Calculated properties

Calculations on Ta on Ca's site in CaF2 (Fm-3m) with DD-RSH-CAM (remark: this charge state isn't settled) yield a nearest-neighbor Ta-F distance (charge state -5) of 2.25 Å and a displacement of Ta from the lattice site in charge state -5 of 0.37 Å.